DFT results

With r²SCAN+rVV10, we obtain for Hg$_{2}$Sb$_{3}$Br (C2/c) a valence-band hole effective mass at an angle of 10° to a of 0.16 m0, a hole eff. mass (b direction) of 0.40 m0 and a hole mass 10° off the ab-plane normal of 2.1 m0.
With r2SCAN meta-GGA, we obtain for CuSeO$_{4}$·H$_{2}$O (P-1) a stiffness matrix element C$_{24}$ of -28.2 GPa, a stiffness matrix element C$_{25}$ of -8.2 GPa, a stiffness matrix element C$_{26}$ of 12.3 GPa, a stiffness matrix element C$_{34}$ of -20.3 GPa, a stiffness matrix element C$_{35}$ of -1.3 GPa and a stiffness matrix element C$_{36}$ of -0.2 GPa.
With HSE06 hybrid DFT, we obtain for BaSmFe$_{2}$O$_{5}$ (P4/mmm) (remark: 4f moments left out) a magnitude of the largest Fe magnetic moment within atomic spheres of 3.76 μB.
Calculations on BaPt$_{2}$S$_{3}$ (P4$_{1}$2$_{1}$2) with r²SCAN shifted to the HSE06 gap yield a long-wavelength index of refraction of 2.71, a high-frequency dielectric constant of 7.35, a 589 nm refractive index of 3.00, a long-wavelength Δn of 0.299, a birefringence (λ = 589 nm) of 0.501 and an energy at which direct absorption first reaches 1 per micrometre of 2.41 eV.